Within ωB97M-V//ωB97X-D3(BJ), gaseous AlH(OH2) (name: aquahydridoaluminium) (remark: a structure keeps a stray imaginary mode) is found to have an energy change on structural relaxation of the cation after vertical ionization of -0.28 eV.

Within ωB97M-V//ωB97X-D3(BJ), gaseous Al(SiCl3)Cl2 (name: dichloro(trichlorosilyl)aluminium) is found to have a change in cation energy upon geometry optimization from the neutral structure (cation rearranges) of -1.29 eV and an energy change of the anion on relaxation from the neutral geometry of -1.01 eV.

Within ωB97M-V//ωB97X-D3(BJ), gaseous Ti(O)H (name: hydridooxotitanium) is found to have an energy change on structural relaxation of the cation after vertical ionization of -0.51 eV and an energy change of the anion on relaxation from the neutral geometry of -0.06 eV.

Within ωB97M-V//ωB97X-D3(BJ), gaseous Bi(vinyl)3 (name: trivinylbismuth) is found to have an energy change on structural relaxation of the cation after vertical ionization of -0.51 eV.